At the DFT (PBEsol) level, a neutral rhodium-site vacancy in rhombohedral Al3RhCa2 (space group R-3m) (24-atom supercell, referenced to the pure elements) shows a defect formation energy of 2.37 eV.
According to HSE06 hybrid DFT, a neutral scandium-site vacancy (12-fold site) in cubic Sc4O (space group Pm-3m) (in the oxygen-rich limit, using a cell of 35 atoms) (remark: doubtful: it includes the strain energy of another functional's geometry) has a defect formation energy of -0.44 eV.
According to HSE06 hybrid DFT, the tetragonal IrRu2Hf3(110) surface (space group P4/mmm) (9.2 Å thick) has a density of states within about 0.2 eV of the Fermi level of 0.298 states/eV per atom.
According to DFT (PBEsol), potassium incorporated on the calcium sublattice in tetragonal Al2CaS4 (space group I422) (1/4 substitution) has a substitution energy of 3.05 eV.
At the rVV10 level, a freestanding sheet of trigonal Ga2Mg2S5 (space group P-3m1) (2-layer stack) shows an ionization potential of 5.70 eV.
At the r2SCAN+D3(BJ)-ATM level, calcium incorporated on the potassium sublattice in rhombohedral K2B2ZrO6 (space group R-3m) (1/8 substitution) shows a net spin moment of the cell of 1 μB and a largest spin moment on one atom of 0.381 μB.
At the PET-OMat-S (machine-learned potential) level, a neutral germanium-site vacancy (next to 4 Sn) in triclinic SnGe3Si (space group P1) (30-atom supercell, referenced to the pure elements) shows a defect formation energy of 0.67 eV.
At the HSE06 hybrid DFT level, monoclinic Sb2Se3 (space group P21/m) shows a lattice constant a of 6.924 Å, a lattice constant b of 4.007 Å, a lattice constant c of 10.88 Å, a density of 5.327 g/cm³, a mean distance to the nearest neighbour of 2.674 Å and a β of the conventional cell of 97.19 °. When Sb2Se3 (orthorhombic, Pnma) is measured, the density is 5.81 g/cm³ (298 K).
According to r2SCAN+D3(BJ), monoclinic In2TeS4 (space group C2/m) has a mean electron mass of 0.34 electron masses.
According to HISS+SOC, the tetragonal AgMgBaGe2(100) surface (space group I-4m2) (4.5 Å thick) has a calculated band gap of 0.00 eV.
According to r2SCAN meta-GGA, V2Si2O7 (space group C2/m) has a largest spin moment on one atom of 1.690 μB.
According to HSE06 hybrid DFT, triclinic Al3Ru5Ta2 (space group P-1) has a density of states within about 0.4 eV of the Fermi level of 0.304 states/eV per atom.